DFT results

ZnInGaO₄ [R3m], Na_Zn, ordered model, q = -1, n_def = 1×10²⁰ cm⁻³, without phonon-carrier scattering / r2SCAN + T-matrix and Boltzmann transport (remark: this method missed its lab check on dopants that give free carriers; the defect's scattering is probably a little low; the change in the bonds probably reaches beyond the atoms calculated; the real, disordered material conducts heat much less well) / lattice thermal conductivity at 300 K (perpendicular to c): 24.9 W/(m K) / lattice thermal conductivity at 300 K (along c): 18.7 W/(m K)